Computed values

| Compound | Case | Method | Remark | Isotropic ¹⁷⁷Hf hyperfine coupling a [MHz] | Axial ¹⁷⁷Hf hyperfine coupling b (A∥ = a + 2b) [MHz] |
|---|---|---|---|---|---|
| baddeleyite-type HfO2 | interstitial B atom (B(i)), charge +2, spin 1/2, about C1 symmetry, nucleus: Hf with 7 O at 2.05 to 2.27 Å, 2.91 Å from the atom with the most spin | r2SCAN on HSE06 geometries | this charge is never the stable one; the isotropic part lacks core polarization | 17.4 | 5.44 |